DFT results

K2Se3 [Cmc21]; r2SCAN and r2SCAN+rVV10; static ε_r: 8.6
Zn4SiS6 [No. 9]; r²SCAN; static ε_r: 10.1
Pr2Zr2O7 [Fd-3m]; r²SCAN; static ε_r: 32.4
spinel Y2CdS4 [No. 227]; r2SCAN and r2SCAN+rVV10; static ε_r: 12.8
InTeCl [No. 14]; r2SCAN and r2SCAN+rVV10; static ε_r: 13.1
NiSO4 [No. 63]; r2SCAN+U and HSE06; static ε_r: 6.3
sarcopside-type Co3(PO4)2 [No. 14]; r2SCAN+U and HSE06; static ε_r: 7.1
Be4TeO7 [No. 216]; r²SCAN; static ε_r: 7.1
LiMoS2 [No. 2]; r²SCAN; static ε_r: 15.3
BaMg(CO3)2 [No. 167]; r²SCAN; static ε_r: 10.3
zinc-blende ZnTe; r2SCAN and r2SCAN+rVV10; static ε_r: 10.3; vs experimental value: static permittivity = 10.4 (zincblende)
Ba3YPtRuO9 [No. 12]; r2SCAN and HSE06; static ε_r: 21.7
InF3 [No. 167]; r²SCAN; static ε_r: 6.1
Y3BeCrS7 [No. 173]; r2SCAN and HSE06; static ε_r: 14.9
Ba6Hf5S16 [I4/mmm]; r2SCAN and r2SCAN+rVV10; static ε_r: 53.3
Ru2Ge3 [Pbcn]; r²SCAN; static ε_r: 74.1
AlVMoO6 [P42nm]; r2SCAN+U and HSE06; static ε_r: 54.8
Ca3Mg2Cu2P4 [P-3m1]; r²SCAN; static ε_r: 16.2
Sr4BiSbO [No. 107]; r2SCAN and r2SCAN+rVV10; static ε_r: 17.6
Ge4Te3Se [No. 160]; r2SCAN and r2SCAN+rVV10; static ε_r: 92.5
Mn2SnS4 [Cmmm]; r2SCAN and PBEsol+U; static ε_r: 17.7
SrZrTeO6 [No. 149]; r²SCAN; static ε_r: 11.2
2H-YCuO2 [No. 194]; r²SCAN; static ε_r: 10.3
RbCr5S8 [No. 12]; r2SCAN and HSE06; static ε_r: 12.1